Simulation summary

We ran MS2 on the point defect Vac_Cs^{0} in trigonal Cs2H6MnNa (P-3m1) (30 atoms per supercell) and found that its theoretical largest eigenvalue gap in the neighborhood of the Fermi level is 2.014 eV and its theoretical HOMO-LUMO energy gap ΔEHL is 0.000 eV.